Simulation summary

Crystal	Space group	Case	Theory	Remark	Result	expt.
Lu4AsSb2Bi	P2/m	-	PBEsol	-	theoretical energy band gap 0.00 eV	-
tetragonal VCuCd2	P4/mmm	-	r2SCAN	not the ground state; doubtful	VRH shear modulus G 33.75 GPa; Hill Young's modulus E_H 89.78 GPa; elastic stiffness constant C11 113.9 GPa; elastic stiffness constant C12 88.88 GPa; elastic stiffness constant C13 70.91 GPa; elastic stiffness constant C33 107.4 GPa	-
rhombohedral NiAl	R-3m	-	PET-OMat-S (machine-learned potential)	-	VRH shear modulus G 52.79 GPa; Hill Young's modulus E_H 140.2 GPa; elastic stiffness constant C11 194.8 GPa; elastic stiffness constant C12 94.25 GPa; elastic stiffness constant C13 87.41 GPa; elastic stiffness constant C33 314.6 GPa	NiAl (B2, Pm-3m): shear modulus 71.5 GPa (298 K); NiAl (Pm-3m): Young's modulus 184 GPa (293 K)
trigonal Hf2ZrSn2S10	P-3m1	-	HSE06+D3(BJ)	-	theoretical minimum vertical band gap 2.533 eV	-
triclinic Mg4Sn3GeAs8	P1	+2% strain along [001], no Poisson relaxation	HSE06	-	theoretical energy band gap 1.28 eV	-
trigonal Sm2CN2O2	P-3m1	-	r2SCAN	-	highest spin magnetic moment among all atomic sites 4.917 Bohr magnetons	-
tetragonal Rb2CdGeTe4	I-42m	-	PBEsol	-	formation energy -0.57 eV atom⁻¹	-
triclinic Ga2Te2ClBr	P-1	ordered P-1 structure with 50% unlike-atom pairs	HSE06+D3(BJ)	doubtful: it includes the strain energy of another functional's geometry	energy difference ΔE with respect to the Cm ordered configuration 0.471 meV/atom	-
monoclinic Ag2Al5	C2/m	-	PBEsol	without LO-TO splitting	top zone-centre optical mode 332 cm-1	-
trigonal ScGe2BiTe5	P3m1	-3% biaxial strain parallel to (0001)	r2SCAN+rVV10	-	reciprocal of the direction-averaged inverse hole effective mass 0.206 mₑ; strain energy per atom 15.87 meV/atom; mean in-plane normal stress in the tension-positive convention -2.907 GPa	-
trigonal CdZn2SeTe2	P3m1	-	PBEsol	-	formation energy -0.42 eV atom⁻¹	-
Zn2HgS2Te	Imm2	-	PBEsol	without LO-TO splitting	top zone-centre optical mode 306 cm-1	-